DFT results

Q: What does rev-vdW-DF2 give for Ni(CH2CHCH2)2 on Al/Ni-terminated NiAl(110) with 6.4 preadsorbed CH3 per nm² (0.94 nm² cell)?
A: The longest Ni-C bond length in the adsorbate is 2.02 Å and the longest carbon-carbon bond length in the adsorbate is 1.42 Å.